DFT results

| Compound | Space group | Method | Result |
|---|---|---|---|
| Y₂PdAs₂ | P6₃mc | r2SCAN meta-GGA | mean Bader basin volume V_Bader of Y 15.6 Å^3; mean Bader basin volume V_Bader of Pd 20.4 Å^3; mean Bader basin volume V_Bader of As 29.2 Å^3 |
| Rb₂CaNpO₆ | Fm3̄m | r2SCAN meta-GGA | mean Bader basin volume V_Bader of Rb 23.0 Å^3; mean Bader basin volume V_Bader of Ca 11.9 Å^3; mean Bader basin volume V_Bader of Np 12.8 Å^3; mean Bader basin volume V_Bader of O 15.3 Å^3 |
| Ca₂Ni₃RhSn₄ | P4̄m2 | r2SCAN meta-GGA | mean Bader basin volume V_Bader of Ca 14.3 Å^3; mean Bader basin volume V_Bader of Ni 17.8 Å^3; mean Bader basin volume V_Bader of Rh 22.6 Å^3; mean Bader basin volume V_Bader of Sn 23.8 Å^3 |
| Ba₃Ca₂Mg₂Au₄ | P3̄m1 | r2SCAN meta-GGA | mean Bader basin volume V_Bader of Ba 30.9 Å^3; mean Bader basin volume V_Bader of Ca 17.9 Å^3; mean Bader basin volume V_Bader of Mg 14.7 Å^3; mean Bader basin volume V_Bader of Au 49.4 Å^3 |
| Ba₄Sr₅Au₂ | P2/m | r²SCAN+rVV10 | mean Bader basin volume V_Bader of Ba 44.0 Å^3; mean Bader basin volume V_Bader of Sr 60.6 Å^3; mean Bader basin volume V_Bader of Au 52.5 Å^3 |
| ZnSiAsP | Cc | r2SCAN meta-GGA | mean Bader basin volume V_Bader of Zn 14.9 Å^3; mean Bader basin volume V_Bader of Si 10.9 Å^3; mean Bader basin volume V_Bader of As 27.9 Å^3; mean Bader basin volume V_Bader of P 26.8 Å^3 |
| CsAgPuSe₃ | Cmcm | r²SCAN+rVV10 | mean Bader basin volume V_Bader of Cs 37.0 Å^3; mean Bader basin volume V_Bader of Ag 20.6 Å^3; mean Bader basin volume V_Bader of Pu 20.0 Å^3; mean Bader basin volume V_Bader of Se 33.9 Å^3 |
| ErNi4Cd | F-43m | r2SCAN meta-GGA | mean Bader basin volume V_Bader of Er 13.9 Å^3; mean Bader basin volume V_Bader of Ni 13.1 Å^3; mean Bader basin volume V_Bader of Cd 16.7 Å^3 |